compound, space group, system, functional, remark, result
Hg2TcF6, P-1, -, DFT-r2SCAN, -, zz component of the Hg electric-field-gradient tensor in its principal axis system -30.8 ×10²¹ V/m²; asymmetry parameter η of the Hg EFG tensor 0.44; Hg quadrupolar coupling constant C_Q (absolute value) 288 MHz; position of the highest-frequency peak in the mercury NQR spectrum 149 MHz
Sr5O(PO4)3, P6_3/m, at 300 K, DFT-r2SCAN, -, lattice thermal conductivity 1.2 W/(m K); isotopically pure lattice thermal conductivity 1.2 W/(m K); phonon thermal conductivity κ_ph in grains of size 100 nm 1.1 W/(m K); lattice thermal diffusivity 0.59 mm²/s; mode-heat-capacity-weighted average anharmonic linewidth as a percentage of frequency 5.1
Ni3In2S2 shandite, -, -, DFT-r2SCAN, -, lowest plasmon energy 15.59 eV; energy width ΔE of the hyperbolic window 0.00 eV
CaBi2Ta2O9, Cmc2_1, "Pb_Bi, in the growth that favours it most", r2SCAN with HSE06 band edges, -, defect formation energy of the +1 charge state for E_F at the valence band edge -0.30 eV
GeIrTe, P2_1/c, -, DFT-r2SCAN, -, zz component of the Ir electric-field-gradient tensor in its principal axis system 12.7 ×10²¹ V/m²; asymmetry parameter η of the Ir EFG tensor 0.18
pyrite-type PtP2, -, H_i, DFT-HSE06, -, charge-state transition level (+/-) referenced to the VBM 0.90 eV; charge-state transition level (+/-) under the CBM 0.78 eV
CdSe, P6_3mc, -, r2SCAN+rVV10, -, rms displacement of Cd along c at 298 K 0.159 Å; rms thermal displacement of Cd atoms normal to the c axis at 298 K 0.151 Å; rms displacement of Se along c at 298 K 0.139 Å; rms thermal displacement of Se atoms normal to the c axis at 298 K 0.135 Å
Ti2InN(0001) [P6_3/mmc]/PbSe(100) [Fm-3m] interface, -, -, r2SCAN+rVV10 with HSE06 band edges, this method failed a lab check: a barrier's change between two metals on one substrate, n-type Schottky barrier height 0.04 eV; p-type Schottky barrier height 0.12 eV
SrSbO2F, P2_1/m, -, DFT-r2SCAN, -, "single-axis rms displacement u_rms (Sr, 298 K) 0.101 Å; single-axis rms displacement u_rms (Sb, 298 K) 0.113 Å; single-axis rms displacement u_rms (O, 298 K) 0.129 Å; single-axis rms displacement u_rms (F, 298 K) 0.123 Å"
AgSnAsTe3, P2_1/m, -, HSE06 + spin-orbit coupling, -, intrinsic Seebeck coefficient along the direction of highest electrical conductivity at 600 K 176 μV/K; intrinsic Seebeck coefficient along the direction of highest electrical conductivity at 900 K 77 μV/K
RuSe2, Pa-3, -, HSE06 + spin-orbit coupling, -, thermoelectric power of the undoped crystal at 900 K -538 μV/K
P2S7, P2_1/c, -, r2SCAN+rVV10 and r2SCAN, -, polaron effective mass m*_p (electron) 1.8 m₀; Fröhlich electron-phonon coupling parameter for holes 0.951; E_b (hole polaron) 39 meV; polaron-renormalized hole effective mass 2.0 m₀
ordered Hf0.5Zr0.5AuGe2, P4mm, -, DFT-r2SCAN, -, zz component of the Hf electric-field-gradient tensor in its principal axis system -0.96 ×10²¹ V/m²; Hf quadrupolar coupling constant C_Q (absolute value) 78.2 MHz; position of the highest-frequency peak in the hafnium NQR spectrum 16.8 MHz
FePtAl, Cmcm, -, r2SCAN + spin-orbit coupling, -, MAE/V 3.99 MJ/m³; MAE 1.0 meV per magnetic atom; μ₀H_K 12 T; dimensionless magnetic hardness (κ) 2.75; theoretical limit of the magnetic energy product (BH)_max 132 kJ/m³
CoFeTe4, P2_1/c, -, DFT-r2SCAN, -, heat of formation -0.08 eV/atom
MnCaSiO4, Pnma, disordered solid solution, DFT-HSE06, -, calculated band gap E_g 4.13 eV
YCo2As2, P4/nmm, -, r2SCAN + spin-orbit coupling, -, MAE/V -0.37 MJ/m³; MAE -0.18 meV per magnetic atom
Hf(10-11) [P6_3/mmc]/GeO2(10-10) [P3_121] interface, -, -, r2SCAN+rVV10 with HSE06 band edges, this method failed a lab check: a barrier's change between two metals on one substrate, n-type Schottky barrier height 0.61 eV; p-type Schottky barrier height 4.82 eV
vacancy-ordered double perovskite Cs2PdI6, -, hole carriers, HSE06 + spin-orbit coupling, -, maximum power factor divided by relaxation time at 300 K 16 ×10¹⁰ W/(m K² s); maximum power factor divided by relaxation time at 600 K 42 ×10¹⁰ W/(m K² s); maximum power factor divided by relaxation time at 900 K 58 ×10¹⁰ W/(m K² s)
Y2ZrCo2, P4/mbm, -, r2SCAN + spin-orbit coupling, -, MAE/V 0.27 MJ/m³; MAE 0.086 meV per magnetic atom
MnNi15As4, P4/mmm, -, r2SCAN + spin-orbit coupling, -, Mn orbital moment for magnetization along the c axis 0.014 Bohr magnetons; Mn orbital moment for magnetization along [110] 0.015 Bohr magnetons
Ti2Mn2Ir2AlSi, P-4m2, -, DFT-r2SCAN, -, zz component of the Si electric-field-gradient tensor in its principal axis system -0.19 ×10²¹ V/m²; asymmetry parameter η of the Si EFG tensor 0.06
Ge3As2Te6, R-3m, n-type carriers, r2SCAN + spin-orbit coupling, "The undoped crystal's own electrons and holes change the coefficient by 10 μV/K or more up to 10¹⁸ per cm³ at 300 K, up to 10²⁰ at 600 K and up to 10²⁰ at 900 K, and the second set's often at heavier doping and lower temperature too. Those values, of which some even have their sign reversed, hang on the gap, and on giving electrons and holes the same relaxation time. r2SCAN usually makes a gap too narrow", "Seebeck coefficient (1e+18 cm⁻³ doping, 900 K) 20 μV/K; Seebeck coefficient (1e+19 cm⁻³ doping, 900 K) -2 μV/K; Seebeck coefficient (1e+20 cm⁻³ doping, 900 K) -163 μV/K; Seebeck coefficient (1e+21 cm⁻³ doping, 900 K) -150 μV/K"
Fe2Rh, I4/mmm, -, r2SCAN + spin-orbit coupling, -, Fe orbital moment for magnetization along the c axis 0.059 Bohr magnetons; Rh orbital moment for magnetization along the c axis 0.061 Bohr magnetons; orbital moment per Fe atom (M ∥ a) 0.060 Bohr magnetons; orbital moment per Rh atom (M ∥ a) 0.068 Bohr magnetons